Computed values

Formula & Symmetry & Case & Functional & Remark & Result \\
\hline
Ba+Mo co-substituted ZrO2 with the tetragonal P42/nmc structure (cation-site fractions: 3.12% Ba, 3.12% Mo) & - & 0 GPa, Zr30BaMoO64 quasirandom supercell, single configuration & r²SCAN+rVV10 & not checked against measurements & tr(ε∞)/3 5.11 \\
rock-salt MgO & - & substitutional Re impurity at the Mg site, charge +2, spin 3/2, about Oh symmetry, nucleus: Mg with 6 O at 2.05 to 2.15 Å, 3.04 Å from the atom with the most spin, mean of 12 alike & PBEsol on HSE06 geometries & - & ²⁵Mg quadrupolar coupling constant CQ -2.12 MHz; Voronoi spin population of the atom 0.005 electrons \\
amorphous multicomponent oxide with In, Ga and Zn cations in a mole ratio of 1:4:1 & - & O atom (neighbours Ga at 1.82 Å (which has 4 O), In at 2.17 Å (6 O), Ga at 2.24 Å (5 O); 3.92 Å from the defect) at an O vacancy (charge +2; the missing O was bonded to 2 Ga and 1 Zn; nearest metals Ga at 2.2 Å, Zn at 2.5 Å, Ga at 2.9 Å, Ga at 3.0 Å and Ga at 3.2 Å), broadened by 1 eV, energy scale aligned to the experimental peak of ZnO & r²SCAN with a full core hole & such values missed their lab check; a learned potential made the glass; includes a lasting rearrangement of the glass & O K-edge absorption threshold (taken at a cross-section of 0.25 Mb) 531.48 eV; O K-edge absorption centroid position in the 528–548 eV window 538.31 eV; E_peak (O K-edge XAS, peak 1 of 4) 532.5 eV; absorption peak position E_peak at the O K edge (peak 2 of 4) 534.7 eV; O K-edge XANES peak position (peak 3 of 4) 538.3 eV; O K-edge XAS peak position (4th of 4 peaks) 543.5 eV \\
adsorbate-free (100) surface of Si0.5Ge0.5 with p(2×2)-ordered tilted dimers & - & Cl atom (bonded to Ge of the surface) of reacted ClF3 (split into Cl (on Ge) and 3 × F (on Si)), 0.82 nm⁻² coverage & HSE06 ΔSCF on r²SCAN+rVV10 geometries & one random arrangement of the alloy; other products may be lower & Cl 2p3/2 binding energy (referenced to the vacuum level of the adsorbate-free surface, calibrated to one measured line) 203.19 eV \\
Ca,Ta-codoped polar orthorhombic ZrO2 (Pca2₁) with 6.25% Ca and 12.5% Ta on the cation sites & - & 0 GPa, Zr26Ta4Ca2O64 quasirandom supercell, single configuration & DFT-LDA & not checked against measurements & tr(ε∞)/3 5.51 \\
the reaction cyclo[C(O)CCH2CHCCCH2CH2]* → cyclo[CCCH2CH2CCCH2CH]* + O* on Ir(100) & - & - & RPBE//rev-vdW-DF2 & not checked against measurements & ΔrE for separately adsorbed species 0.02 eV \\
amorphous In-Ga-Zn oxide (In:Ga:Zn = 10:1:1) & - & O atom (bonded to 3 In and 1 Ga; 3.59 Å from the defect) at an O vacancy (charge +2; the missing O was bonded to 4 In; nearest metals In at 2.1 Å, In at 2.2 Å, In at 2.5 Å, In at 2.7 Å and In at 3.0 Å) & r2SCAN meta-GGA & such values missed their lab check; a learned potential made the glass; includes a lasting rearrangement of the glass & electric quadrupole coupling constant C_Q of the O-17 nucleus 3.23 MHz; EFG asymmetry parameter η 0.31 \\
monoclinic HfO2 & - & substitutional Ti impurity at the Hf site next to F in an interstitial position, charge -2, spin 1/2, about C1 symmetry, nucleus: O with 1 Ti at 1.97 Å and 2 Hf at 2.05 to 2.08 Å, 1.97 Å from the atom with the most spin & DD-PBE0 on HSE06 geometries & - & isotropic part of the ¹⁷O hyperfine tensor 3.50 MHz; ¹⁷O anisotropic HFCC A_aniso (A∥ = A_iso + 2A_aniso) -0.53 MHz; nuclear quadrupole coupling constant of ¹⁷O -1.26 MHz; Voronoi spin population of the atom -0.002 electrons \\
Al3 Ru2 & I4/mmm, No. 139 & Ag diffusion via vacancies, replacing aluminum, with an aluminum-site vacancy as its partner & r2SCAN meta-GGA & not checked against measurements & solute–vacancy binding enthalpy at 0 K (positive when the pair is bound) 0.24 eV \\
anatase TiO2 (101) (bulk I41/amd, free-standing slab, 6 cation layers) & - & (2×1) surface supercell, unpassivated, 1 Al_Ti + 1 F_O per 39 Å², dopants in the subsurface (second) cation layer & LDA on r²SCAN+rVV10 geometries & not checked against measurements & solution energy (taking up corundum and HF and giving off rutile TiO2 and H2O) -0.351 eV per Al; doping-induced change in the vacuum level difference (dopant-side surface minus opposite surface) 0.06 eV \\
amorphous InGaZnO4 & - & Zn atom (bonded to 4 O; 3.50 Å from the defect) at interstitial H (charge -1; as H on metal; nearest metals Ga at 1.7 Å, Zn at 1.7 Å, Zn at 2.7 Å, Ga at 3.3 Å and Ga at 3.3 Å) & HSE06 on r²SCAN geometries & such values missed their lab check; a learned potential made the glass; usually not the lowest form at this charge; includes a lasting rearrangement of the glass & ⁶⁷Zn quadrupole coupling constant (C_Q) 31.8 MHz \\
Al2 Pt1 & Fm-3m, No. 225 & Fe diffusion via vacancies, replacing aluminum, with an aluminum-site vacancy as its partner & PBEsol on r²SCAN geometries & not checked against measurements; activation energies built on it missed their lab check & 3D migration barrier 0.92 eV; energy of the highest solute–vacancy exchange transition state above the lowest-energy solute–vacancy pair 0.92 eV \\
wurtzite GaN co-doped with Be (25% of cation sites) and Ge (25% of cation sites) & - & 0 GPa, Ga24Be12Ge12N48 quasirandom supercell, single configuration & r²SCAN+rVV10 & not checked against measurements & unit-cell parameter a 3.079 angstrom; c 5.016 angstrom \\
amorphous form of Ga2O3 & - & Ga atom (neighbours O at 1.85 and 1.88 Å; H at 1.71 Å; nearest metal Ga at 3.01 Å; 1.71 Å from the defect) with the most spin in its sphere at an O vacancy holding one H (charge 0; as H on metal; the missing O was bonded to 3 Ga; nearest metals Ga at 1.9 Å, Ga at 2.2 Å, Ga at 2.3 Å, Ga at 3.0 Å and Ga at 3.5 Å) & HSE06 on r²SCAN geometries & a learned potential made the glass; this form is never the stable one in HSE06 & s-orbital spin population in the atom's PAW sphere 0.220 electrons; np↑ − np↓ within the atomic PAW sphere 0.127 electrons; l = 2 spin population in the atom's PAW augmentation sphere 0.004 electrons \\
bixbyite In2O3 & Ia-3, No. 206 & substitutional Sn impurity at the In site next to the In vacancy, In sites with 6 O ligands, mean bond length 2.18 Å, and 6 O ligands, mean bond length 2.19 Å, net spin moment 1 μB when the charge is +1 and 0 μB when it is 0 & DD-r²SCAN & one charge is never the lowest (negative U); such values missed their lab check & vertical absorption energy for exciting an electron from the defect at charge 0 to the conduction band 2.67 eV \\
β-Si3N4(0001) with 6.0 NH2 and 6.0 NH per nm² & - & band of the antisymmetric N-C stretch of CH3 bonded to N (2 modes per cell) at the reacting site after the step N-H* + Hf(NMe2)4 → N-Hf(NMe2)3* + HNMe2, 1.5 nm² cell & GGA-PBEsol & not checked against measurements; the product may have lower forms & surface-normal component of the infrared intensity per cell 13 km/mol \\
clean W(110) & - & surface W atom (bonded to 10 W, and to N and C of the adsorbate; 0.1 Å above the adsorbate-free surface's top heavy atom) beside reacted SiH2(NEt2)2 (split into C8H21N2Si (on W) and H (on W)), 0.67 nm⁻² coverage & r²SCAN ΔSCF on r²SCAN+rVV10 geometries & its lab check passed, but had no case like this; other products may be lower & BE(W 4f7/2) relative to the Fermi edge with single-line experimental calibration 31.42 eV; tungsten 4f7/2 core-electron binding energy shift (ΔCEBE) from the same level in the substrate 0.03 eV; ΔBE_initial(W 4f7/2) vs. substrate peak 0.15 eV; core-hole screening contribution to the W 4f7/2 BE shift relative to the substrate signal -0.12 eV \\
tetragonal ZrO2 (P42/nmc) with anion-sublattice substitution of 1.56% N and 1.56% F & - & relaxed lattice, Zr32O62NF simulation cell & DFT-LDA & the same calculation in r2SCAN+rVV10 missed its lab check & energy difference from the polar Pca2_1 phase, E − E(Pca2_1) 14.6 meV per formula unit \\
diamond (C) & - & S–vacancy pair, charge 0, atom: S with 6 C at 1.95 Å, part of the defect & r²SCAN ΔSCF & such values missed their lab check, which had only other elements; one k-point can split like atoms by about 0.3 eV & S 2p core-level binding energy shift relative to substitutional S on the C site in charge state +2 -3.60 eV; initial-state component of the S 2p XPS chemical shift, referenced to sulfur substituting for carbon in the +2 charge state -3.25 eV; final-state relaxation contribution to the S 2p BE shift (reference: S on the C sublattice at charge +2) -0.35 eV \\
tetragonal (P4mm) PbTiO3(001) sandwiched between short-circuited Ir(001) electrodes & - & 16 cation planes thick, ending in TiO2 below and PbO above, fcc Ir strained to fit the film, abrupt single-domain model, polarized away from the top interface, planes counted from the interface that the polarization points away from & r²SCAN+rVV10 & not checked against measurements & mean QTAIM charge of the cations in cation plane 1 1.38 e; mean QTAIM charge of the cations in cation plane 2 2.29 e; mean QTAIM charge of the cations in cation plane 3 1.43 e; mean QTAIM charge of the cations in cation plane 4 2.30 e; mean QTAIM charge of the cations in cation plane 5 1.43 e; mean QTAIM charge of the cations in cation plane 6 2.31 e \\
the reaction RhCl(CO)2* → RhCl(CO)* + CO* on Rh(100) & - & - & RPBE//rev-vdW-DF2 & it probably has a faster way to split & activation energy (Ea) relative to the adsorbed reactant state 0.04 eV; transition-state level on the energy profile, with the gas-phase reactant as zero -2.40 eV \\
MoH2Cp2 adsorbed on Mo(111) & - & - & optB88-vdW//rev-vdW-DF2 & the same calculation in rev-vdW-DF2 missed its lab check on binding energies; an adsorbate's ring lies on the surface, and has nearly left its metal; some starts fell apart, so it may be short-lived & adsorption free energy in the harmonic approximation at 200 °C and 10 Pa -3.82 eV; adsorption free energy in the harmonic approximation at 300 °C and 10 Pa -3.54 eV; adsorption free energy in the harmonic approximation at 400 °C and 10 Pa -3.26 eV \\
MoN & Pnma & Zr migration by the vacancy mechanism, on Mo's site, paired with a vacancy of Mo, axes b < c < a & r2SCAN meta-GGA & this method missed its lab check; the perfect host can distort, which makes this less sure; a structure wasn't relaxed in its final electronic state & extrinsic diffusion activation energy (fixed vacancy concentration) 2.53 eV \\
Ge(111), with one H on each top Ge atom, after adsorbing 0.8 HF per nm² & - & 1.25 nm² cell & r²SCAN+rVV10 & a rebuilt layer, which a real surface needn't reach; from a provisional projection & average ICOHP of the F-Ge bonds for added F coordinated to 1 Ge -6.48 eV; mean BO(F–Ge) by ICOBI, added F bonded to 1 Ge 0.63 \\